{"formula": "Nb2Mo2O11", "sg": "No. 5", "xc": "r²SCAN+rVV10", "formation energy from the elements [eV atom⁻¹]": -2.5}
{"formula": "BaPb2As2", "sg": "No. 166", "xc": "r²SCAN+rVV10", "formation energy from the elements [eV atom⁻¹]": -0.7}